{"formula": "amorphous In-Ga oxide (In:Ga = 1:5)", "case": "Ga atom (bonded to 4 O; 3.52 Å from the defect) at an O vacancy holding one H (charge -1; as H on metal; the missing O was bonded to 3 Ga; nearest metals Ga at 1.8 Å, Ga at 1.8 Å, Ga at 2.0 Å, Ga at 3.3 Å and Ga at 3.6 Å)", "xc": "LAK on r2SCAN geometries", "remark": "such values missed their lab check; a learned potential made the glass; metals trap two of the electrons, and in HSE06 such forms are almost never as stable as charge +1", "⁷¹Ga NMR quadrupolar coupling parameter C_Q [MHz]": -14.6}
{"formula": "Mo(110)-(2×1)-O (θ = 1/2, 3-fold hollow sites)", "case": "C atom (bonded to H and 2 C, and to Mo of the surface) of intact adsorbed (benzene)(1,3-cyclohexadiene)ruthenium, surface coverage 0.89 nm⁻²", "xc": "r2SCAN ΔSCF on r2SCAN+rVV10 geometries", "remark": "not checked against measurements; partly dissociated, with a bond stretched by over 18%; at best metastable, as a reacted form is lower", "core-level C 1s binding-energy shift (relative to C bonded to H, 2 C and Ru in gaseous Ru(C6H6)(chd), a mean over 6 such atoms, after adding the adsorbate-free surface's work function) [eV]": -1.32, "initial-state part of the C 1s shift (relative to C bonded to H, 2 C and Ru in gaseous Ru(C6H6)(chd), a mean over 6 such atoms, after adding the adsorbate-free surface's work function) [eV]": 1.24, "final-state (screening) part of the C 1s shift (relative to C bonded to H, 2 C and Ru in gaseous Ru(C6H6)(chd), a mean over 6 such atoms, after adding the adsorbate-free surface's work function) [eV]": -2.56}
{"formula": "the reactant complex of the gas-phase protolysis WHCp2Cl + HCl → WCp2Cl2 + H2", "case": "singlet", "xc": "PBE0-D3(BJ)//ωB97X-D3(BJ)", "remark": "not checked against measurements", "enthalpy change from the free reactants at 298 K [kJ mol⁻¹]": -37.3}
{"formula": "AuAl2 (purple plague)", "sg": "Fm-3m", "case": "Na on the Au site", "xc": "DFT (r2SCAN)", "q_Bader(Na) [e]": 0.65, "Na magnetic moment [μ_B]": 0, "relaxation volume ΔV_rel [Å3]": 14.1, "closest Na-Al contact [Å]": 2.82}
{"formula": "interstitial F atom in the vicinity of the a-Al2O3/a-InGaZn4O7 interface", "case": "on the a-Al2O3 side, 3.7 Å from interface 1, bonds to Al: 1 at charge +1, 2 at charge -1", "xc": "hybrid DFT (HSE06)", "remark": "one site in one model; this method missed its lab check", "isotropic 17O hyperfine splitting constant of the atom bearing the most spin density, in the 0 charge state [MHz]": -54.8}
{"formula": "bare bixbyite In2O3(111)", "case": "band of the skeletal bend at Mo bonded to Cl and three O (mixed with the skeletal bend at In bonded to six O; one mode per cell) at the reacting site after the step MoO2Cl2 → MoO2Cl* + Cl*, slab model with a cell area of 1.8 nm²", "xc": "rev-vdW-DF2", "remark": "not checked against measurements; other bonds also changed, which the equation doesn't show; the product may have lower forms", "integrated IR absorption intensity per cell, polarised along the surface normal [km/mol]": 0.2}
{"formula": "wurtzite beryllium oxide", "sg": "P63mc", "case": "Sb on the Be site, in the q = +1 charge state", "xc": "r2SCAN + T-matrix", "remark": "not checked against measurements; the defect's scattering is probably a little low; a charged defect's resonance can depend on the cell's size", "first (lowest) phonon-scattering resonance frequency, from phase shifts, whether sharp or broad [THz]": 1.8}
{"formula": "polar Pca2_1 ZrO2(001) slab between the (110) faces of two molybdenum electrodes shorted together", "case": "8 cation planes thick, bcc Mo strained to fit the film, abrupt single-domain model, polarization counted from cubic fluorite, with 1/2 O added for each outermost cation at its top interface, polarized toward the top interface", "xc": "LDA on r2SCAN+rVV10 geometries", "remark": "not checked against measurements", "out-of-plane electric field in the film (negative when opposite to the polarization) [MV/cm]": -0.1}
{"formula": "diffusion of the pair of substitutional Ti and a vacancy on Rh sites along the Σ3 (111)[1-10] symmetric tilt grain boundary in CsCl-type RhAl", "xc": "DFT (r2SCAN)", "remark": "not checked against measurements; a path might leave an antisite behind; not relaxed in its magnetic state", "barrier height for diffusive migration along [1-10] [eV]": 2.39, "barrier height for diffusive migration along [11-2] [eV]": 2.39, "migration barrier along the easiest direction, referenced to bulk [eV]": -1.42, "migration barrier in the easiest direction minus the bulk's, plus the segregation energy [eV]": -3.17}
{"formula": "6-cation-layer rutile (P42/mnm) SnO2(110) slab in vacuum", "case": "p(2×1), clean surfaces, 2 substitutional Ga at Sn sites with 1 O vacancy per 43 Å² cell, dopants in the surface cation layer", "xc": "r2SCAN+rVV10", "remark": "this method missed its lab check", "Ga segregation energy relative to the film centre, negative when favourable [eV per Ga]": -0.592}
{"formula": "excess Mo atom in non-crystalline ZrSiO4", "case": "for q = 0, averaged over cells with only the lowest-energy site of each counted", "xc": "DD-PBE0 on r2SCAN geometries", "remark": "not checked against measurements; a learned potential made the glass", "solution energy relative to a free Mo atom [eV]": -1.50}
{"formula": "gas-phase abstraction Pt(CH3)2(cod) + NH2 → Pt(cyclo[CH2CH2CHCHCH2CHCHCH])(CH3)2 + NH3", "case": "cod: 1,5-cyclooctadiene", "xc": "transition-state theory with Eckart tunneling on r2SCAN-D4//ωB97X-D3(BJ)", "remark": "not checked against measurements", "log10 of the bimolecular rate constant in cm³/(molecule·s) at 100 °C (high-pressure limit)": -12.1, "log10 of the bimolecular rate constant in cm³/(molecule·s) at 200 °C (high-pressure limit)": -12.3, "log10 of the bimolecular rate constant in cm³/(molecule·s) at 300 °C (high-pressure limit)": -12.4, "log10 of the bimolecular rate constant in cm³/(molecule·s) at 400 °C (high-pressure limit)": -12.4}
{"formula": "zincblende silicon carbide", "case": "interstitial Ni, charge state +1, 1 unpaired electron, free-carrier scattering neglected, defect concentration 1 × 10²⁰ cm⁻³", "xc": "HSE06 (partly with r2SCAN force constants) + T-matrix and Boltzmann transport", "remark": "the same calculation in r2SCAN missed its lab check on dopants that give free carriers; the defect's scattering is probably a little low; leaves out scattering by the defect's spin or reorientation", "average inverse relaxation time for phonon-defect scattering at 2 THz (force-constant change ΔK only) [ns⁻¹]": 0.27, "average inverse relaxation time for phonon-defect scattering at 3 THz (force-constant change ΔK only) [ns⁻¹]": 1.8, "average inverse relaxation time for phonon-defect scattering at 4 THz (force-constant change ΔK only) [ns⁻¹]": 9.5, "average inverse relaxation time for phonon-defect scattering at 6 THz (force-constant change ΔK only) [ns⁻¹]": 120, "average inverse relaxation time for phonon-defect scattering at 8 THz (force-constant change ΔK only) [ns⁻¹]": 82, "average inverse relaxation time for phonon-defect scattering at 12 THz (force-constant change ΔK only) [ns⁻¹]": 100}
{"formula": "InP (indium phosphide)", "sg": "F-43m", "case": "Mn_In at the In core of the perfect 60° dislocation, Burgers vector 1/2⟨110⟩, line along ⟨110⟩, glide plane (111), core structure: glide set, with a 5/7 ring and a single period, one defect per 16.7 Å of line", "xc": "DFT (r2SCAN)", "nearest-neighbor distance of Mn at the dislocation core, charge state -1 [Å]": 2.48, "net atomic charge of Mn at the dislocation core from Löwdin population analysis, charge state -1 [e]": 1.10, "Hirshfeld magnetic moment of Mn at the dislocation core in charge state -1 [μ_B]": 4.47, "distance of the lowest-energy site from the dislocation core centre, charge state -1 [Å]": 3.8, "excess Voronoi cell volume in the defect-free core at its preferred segregation site (charge state -1) [%]": 9.2}
{"formula": "amorphous oxide of Ga and Zn in the atomic ratio 1:2", "case": "O atom (neighbours Ga at 1.84 Å (which has 4 O), Zn at 1.92 Å (4 O), Zn at 1.92 Å (4 O)), melt-quench model no. 6, without defects, 1 eV smearing, energy calibration from the experimental ZnO peak position", "xc": "LAK with a full core hole on r2SCAN geometries", "remark": "not checked against measurements; a learned potential made the glass", "O K-edge absorption cross section at the 1st of 2 peaks [Mb]": 0.86, "cross section at the 2nd of 2 maxima in the O K-edge NEXAFS [Mb]": 0.86}
{"formula": "MoSi2", "sg": "I4/mmm", "case": "Nb on Mo's site", "xc": "DFT (r2SCAN)", "remark": "not checked against measurements; may not be converged with the cell's size", "defect formation energy of dissolved Nb, chemical potentials fixed by bulk Nb and bulk Mo [eV]": 0.17}
{"formula": "TaN (tantalum nitride)", "sg": "P-62m", "case": "Au on the N site, chemical potentials bounded by the elemental phases or spontaneous vacancy formation, competing compounds not considered", "xc": "optB86b-vdW on r2SCAN geometries", "remark": "not checked against measurements; may not be converged with the cell's size", "heat of solution of bulk gold at the Ta-rich limit [eV]": 6.73, "heat of solution of bulk gold at the N-rich limit [eV]": 9.41}
{"formula": "2×1-reconstructed Si(100) surface with each dimer atom capped by a single hydrogen atom", "case": "reaction Si-H* + PCl3 → Si-PCl2* + HCl (ligand exchange on a hydrogen-ended surface), computational cell spanning 1.18 nm^2", "xc": "r2SCAN+rVV10", "zero-point correction to the barrier height measured from the adsorbed reactants [eV]": -0.08, "ΔE_ZPE of the TS, referenced to infinitely separated reactants [eV]": -0.06, "zero-point energy correction to the adsorption energy before reaction [eV]": 0.01, "zero-point energy correction to the reaction energy (separated reactants to separated products) [eV]": -0.03}
{"formula": "wurtzite aluminum nitride", "case": "defect pair of Ga on the Al site and S on the N site, ground-state configuration in each charge state", "xc": "DFT (r2SCAN)", "remark": "not checked against measurements", "algebraically smallest eigenvalue of Pij, the elastic dipole tensor, in the 0 charge state (positive if the crystal expands) [eV]": 19.9, "intermediate eigenvalue of the elastic dipole tensor in charge state 0 (positive for lattice expansion) [eV]": 20.8, "P1 in the 0 charge state (elastic dipole principal values ordered P1 ≥ P2 ≥ P3, positive for dilatation of the crystal) [eV]": 24.1}
{"formula": "polar orthorhombic (Pca21) Hf0.5Zr0.5O2 with La on 3.12% of the cation sites and P on 3.12% of the cation sites", "case": "stress-free, one quasi-random Hf15Zr15LaPO64 cell", "xc": "DFT (PBEsol)", "remark": "not checked against measurements", "polycrystalline bulk modulus in the Hill approximation [GPa]": 196, "VRH shear modulus [GPa]": 94}
{"formula": "amorphous oxide of Ga and Zn in the atomic ratio 5:1", "case": "Ga atom (bonded to 4 O and 1 H; to 4 O without the defect; 1.82 Å from the defect) at an O vacancy holding two H (charge 0; as two H on metals; the missing O was bonded to 3 Ga; nearest metals Ga at 1.7 Å, Ga at 1.9 Å, Ga at 2.1 Å, Zn at 2.9 Å and Ga at 3.0 Å)", "xc": "DFT (r2SCAN)", "remark": "not checked against measurements; a learned potential made the glass; with the core hole its sign may differ", "initial-state Ga 1s core-level binding energy shift relative to the Ga average in the defect-free film [eV]": -0.15, "defect-induced initial-state shift in the Ga 1s binding energy of the same atom [eV]": -0.21}
{"formula": "reaction Ru(cymene)(chd)* → Ru(cyclo[C(CH(CH3)2)CHCHC(CH2)CHCH])(chd)* + H* on Ru(0001) precovered with 5.0 O per nm²", "case": "1.59 nm² cell, chd: 1,3-cyclohexadiene, cymene: p-cymene", "xc": "optB88-vdW//rev-vdW-DF2", "remark": "the same calculation in rev-vdW-DF2 missed its lab check on clean surfaces' barriers; any barrier to entering the layer is left out", "TS energy vs. gas-phase reactant [eV]": -1.02}
{"formula": "gas-phase dissociative ionization e⁻ + MoOCl(NEtMe) → MoOCl + NEtMe⁺ (rearranged) + 2 e⁻", "xc": "CCSD(T)//ωB97X-D3(BJ)", "remark": "not checked against measurements; some of this molecule's thresholds have a large triples correction; a ground state's spin is unsure", "thermodynamic threshold (T = 0 K) [eV]": 8.66}
{"formula": "the reaction HfNF3* → HfF3* + N* on Hf/N-terminated HfN(100)", "xc": "harmonic transition-state theory on optB88-vdW//rev-vdW-DF2", "remark": "the same calculation in rev-vdW-DF2 missed its lab check on barriers; the saddle has no imaginary mode on a rigid slab", "log10 of the forward rate coefficient in s⁻¹ at 200 °C": -19.5, "log10 of the forward rate coefficient in s⁻¹ at 300 °C": -13.8, "log10 of the forward rate coefficient in s⁻¹ at 400 °C": -9.7, "base-10 logarithm of the per-site reverse rate constant in s⁻¹ at 300 °C and unit coverages": 7.9}